Calculations on InGaSeS<sub>2</sub> (Cmc2<sub>1</sub>) with HSE06 with spin-orbit coupling where it matters, averaged at 300 K, over all directions yield a HSE06 mean hole effective mass m<sub>h</sub>* of 0.97 m₀.

Calculations on the (10-11) facet of PbGeO<sub>3</sub> (lead metagermanate) (R-3) with DFT (r2SCAN) yield a VBM depth below vacuum of 6.0 eV.

With the Boltzmann equation for a metal (on r2SCAN's electron-phonon coupling, with PBEsol's spin-orbit correction), we obtain for TiNbRe<sub>2</sub> (Fm-3m) an electron λ<sub>mfp</sub> (300 K, r2SCAN, any SOC correction applied) of 15.5 nm, an intrinsic (phonon-limited) resistivity ρ<sub>e</sub>-ph at room temperature (r²SCAN plus SOC correction, if any) of 6.70 μΩ-cm, a line resistivity at 8 nm linewidth and 300 K (square cross-section, r2SCAN with any spin-orbit coupling correction) of 20.3 μΩ-cm, a Drude momentum relaxation time of electrons at room temperature in r2SCAN, with any spin-orbit coupling correction included of 19.2 fs, a ratio of worst-direction to best-direction resistivity in r2SCAN, after any SOC correction of 1.00 and a r2SCAN electron-phonon resistivity at room temperature in the lowest-resistivity direction, including any SOC correction of 6.70 μΩ-cm.

With Meep, on r2SCAN, we obtain for Ta<sub>3</sub>AlB<sub>8</sub> (P6/mmm) a WGP extinction ratio at 365 nm of 29.2 dB and a pass-axis transmittance of the wire grid at 365 nm of 66 %.

With hybrid DFT (HSE06), we obtain for Pb<sub>2</sub>MgO<sub>5</sub> (Cmcm) a calculated minimum direct band gap of 1.76 eV.

With r2SCAN+U, we obtain for Sr6YMn(BO3)6 (P-1) a r2SCAN+U BTE phonon MFP at 50% thermal conductivity accumulation at room temperature of 22.0 nm and a Γ<sub>4ph</sub>/Γ<sub>total</sub> of heat-carrying phonons at room temperature (r2SCAN+U, BTE) of 8.4 %.

Calculations on LiV<sub>2</sub>F<sub>7</sub> (C2/c) with DFT (r2SCAN) yield a ΔH<sub>f</sub> of -3.3 eV per atom.

With DFT (r2SCAN), we obtain for Sc<sub>6</sub>SbO<sub>12</sub> (R-3) a density ρ of 4.47 g/cm^3, an energy relative to competing phases of 52 meV/atom, a cohesive energy of 6.48 eV per atom and a N(E<sub>F</sub>) of 0.41 per eV per atom.